MS-B86bl gives a neutral vacancy on the Cd sublattice (V_Cd) (site 1 of 6) in orthorhombic Cd2SeTe (Pmm2, No. 25) (24-atom host supercell, chemical potentials taken from the elemental phases) (remark: doubtful: it includes the strain energy of another functional's geometry) a ΔE_f of 3.25 eV.

AM05 predicts that a rhombohedral Si4C(11-20) slab (R-3m, No. 166) (slab thickness = 7.0 Å) has a work function of 4.38 eV.

r²SCAN gives an orthorhombic Ti5Sb(010) slab (Cmmm, No. 65) (slab thickness = 13.0 Å) a DOS within ~0.2 eV of E_F of 1.426 states/eV per atom.

r²SCAN+rVV10+SOC gives substitutional Bi on the Mo site (Bi_Mo) in trigonal W2TiMoS8 (P3m1, No. 156) (substituted fraction x = 1/4) a DOS within ~0.4 eV of E_F of 0.230 states/eV per atom.

r²SCAN gives a neutral vacancy on the Ag sublattice (V_Ag) in trigonal RuCo2Ag (P3m1, No. 156) (calculated in a cell of 36 atoms) a DOS within ~0.4 eV of E_F of 0.862 states/eV per atom, a spin polarisation in the vicinity of the Fermi level of -26.19 %, a net spin magnetic moment per cell of 29.94 μB and a maximum atom-resolved spin moment of 1.939 μB.

WC gives tetragonal Pt5Cu4 (I4/mmm, No. 139) (remark: doubtful: it includes the strain energy of another functional's geometry) a formation energy of -0.09 eV/atom.

HSE06 predicts that a rhombohedral magnesium orthovanadate(0001) slab (R-3m, No. 166) (slab thickness = 4.6 Å) has a surface energy per unit area of 2.01 J/m².

r²SCAN gives substitutional Ag on the Si site (Ag_Si) in cubic dinickel orthosilicate (Fd-3m, No. 227) (substituted fraction x = 1/4) a ⟨d⟩ from the doped site to its 4 NNs of 2.110 Å and a per-atom volume change ΔV/V_0 of 4.272 %.

r²SCAN+rVV10 gives substitutional La on the Sr site (La_Sr) in tetragonal SrCaBi6 (P4/mmm, No. 123) (substituted fraction x = 1/4) (remark: doubtful) a ΔE_sub of -0.48 eV.

HSE06 gives an alpha-uranic oxide(10-10) slab (P-3m1, No. 164) (slab thickness = 13.0 Å) a CBM depth below vacuum of 5.29 eV.

PBEsol gives a neutral S-on-Se antisite (S_Se) in triclinic K2PbSSe (P-1, No. 2) (30-atom host supercell, chemical potentials taken from the elemental phases) (remark: doubtful: it relaxed to a cell whose proportions differ from the given one's by over 8%) a ΔE_f of -0.01 eV.

r²SCAN predicts that neutral interstitial H (H_i) in monoclinic BaTi2AlO6 (Cm, No. 8) (calculated in a cell of 30 atoms) has a net spin magnetic moment per cell of 2 μB and a maximum atom-resolved spin moment of 0.503 μB.